Simulation summary

SnHfSe2Te2 (C2/m, No. 12), (100) surface, 18.6 Å film | DFT (r2SCAN) (remark: doubtful: it includes the strain energy of another functional's geometry) | surface energy: 0.01 J/m2